Simulation summary

Formula & Symmetry & Case & Method & Remark & Result \\
\hline
Ga$_2$Al$_5$P$_4$Bi$_3$ & R3m, no. 160 & - & DFT-PBEsol & - & C$_{33}$ 119.5 GPa; C$_{44}$ 24.79 GPa; Poisson's ratio (Hill) 0.292; longitudinal wave velocity of the polycrystalline aggregate 4.429 km s⁻¹; isotropic aggregate V$_S$ 2.401 km s⁻¹; θ$_D$^el 273.7 K \\
Na$_3$GaI$_4$ & I4/mmm, no. 139 & - & DFT (LDA) & - & average electron effective mass 0.25 m0 \\
ordered Cd$_{0.25}$Zn$_{0.75}$S$_{0.5}$Se$_{0.5}$ & Amm2, no. 38 & constrained to the MgZn$_3$S$_2$Se$_2$ lattice & evGW0@PBEsol & - & calculated bandgap energy 2.37 eV \\
Fe$_6$Ga$_2$C & P4/mmm, no. 123 & - & hybrid DFT (HSE06) & - & density of electronic states g(E) within roughly 0.2 eV on either side of the Fermi level 0.260 states/eV per atom; DOS spin polarization near E$_F$ -54.11 %; largest single-site spin moment (m$_{max}$) 3.105 μ_B \\
KTlAg$_4$Nb$_2$S$_8$ & Pm, no. 6 & - & DFT (r2SCAN) & doubtful: it relaxed to a cell whose proportions differ from the given one's by over 8%; without LO-TO splitting & maximum zone-center phonon frequency (no LO-TO splitting) 444 cm^-1 \\
Ti$_3$Pt$_2$PdGa$_2$Al & Amm2, no. 38 & - & DFT (r2SCAN) & - & ΔE$_f$ -0.85 eV atom⁻¹ \\
K$_2$GeMoN$_4$ & I$\bar{4}$, no. 82 & - & DFT-PBEsol & - & average electron effective mass 1.06 m0 \\
Al$_2$Cu & I4$_1$/amd, no. 141 & - & DFT-PBEsol & without LO-TO splitting & maximum zone-center phonon frequency (no LO-TO splitting) 324 cm^-1 \\
KBrCl$_2$ & R$\bar{3}$m, no. 166 & +3% shear deformation between [1$\bar{1}$00] and [0001] & r2SCAN+rVV10 & - & calculated bandgap energy 2.64 eV \\
Sr$_3$VPO$_8$ & R3m, no. 160 & - & DFT-PBEsol & - & ΔE$_f$ -2.95 eV atom⁻¹ \\
TaMo7 & Cmmm & - & r2SCAN+D3(BJ)-ATM & - & density of electronic states g(E) within roughly 0.2 eV on either side of the Fermi level 0.532 states/eV per atom \\
LiTiRhPb & F$\bar{4}$3m, no. 216 & constrained to the LiZrRhPb lattice & BLYP & without LO-TO splitting & maximum zone-center phonon frequency (no LO-TO splitting) 299 cm^-1 \\
W$_2$CrSe$_4$Te$_2$ & P3m1, no. 156 & -2.4% uniaxial deformation along [0001] & PBEsol+DMFT & not the ground state & largest paramagnetic-state d-shell local moment at long times 0.174 μ_B; largest instantaneous d-electron local moment 2.125 μ_B \\
ordered PtIn$_{0.25}$Ga$_{0.75}$Ge & P$\bar{4}$3m, no. 215 & - & r2SCAN+SOC & - & mean atomic volume 18.2 Å³/atom \\
LiFeF$_6$ & R$\bar{3}$, no. 148 & - & DFT (r2SCAN) & - & mean atomic volume 11.2 Å³/atom \\
MgZn$_2$S$_2$Te & P3m1, no. 156 & constrained to the CdZn$_2$S$_2$Te lattice & GW (G₀W₀@HSE06) & - & calculated bandgap energy 1.92 eV \\